DFT results

We ran HSE06 hybrid DFT on defect complex of an oxygen vacancy and an added fluorine atom near the a-SiO2/a-InGaZnO4 heterointerface (0.3 Å into the amorphous SiO2 from interface 1) (remark: one site in one model; a nearby site is lower; a lower state of another sort isn't counted; not checked against measurements) and found that its binding energy of F relative to interstitial F at 3.8 Å into the amorphous SiO2, positive for bound, EF at the a-InGaZnO4 VBM is 3.34 eV.